Simulation summary

CaZnNiF6 (P42nm) by r2SCAN+U shifted to the HSE06 gap => direct absorption onset at α = 1 μm⁻¹ 6.50 eV, computed blueshift of the absorption onset from the bandgap 0.05 eV, direct absorption onset at α = 10 μm⁻¹ 7.99 eV, α_direct at λ = 589 nm 0.00 per μm, η_max of an ideal 0.5 μm thick solar cell (direct transitions only) 0.0 %
K2PtS15 (Cc) by r2SCAN+rVV10 => closest S–S contact distance 2.02 Å, NN Pt–S separation 2.40 Å, NN K–S separation 3.12 Å
Cs4Fe2S5 (P-1) by r2SCAN+rVV10 => energy above hull (E_hull) 0.0 meV atom⁻¹, cohesive energy of the solid 3.76 eV atom⁻¹, volumetric mass density 3.88 g cm⁻³
Rb2VBr2Cl4 (I4/mmm) by r2SCAN+U+rVV10 => electron density-of-states effective mass 1.7 m_0, effective density of states at the conduction band edge at 300 K 5.8e+19 cm⁻³, energy offset of the next same-spin conduction band 0.03 eV, energy separation to the opposite-spin conduction band minimum 0.85 eV, effective mass of holes 3.0 m_0, DOS effective mass m*_DOS (holes) 2.1 m_0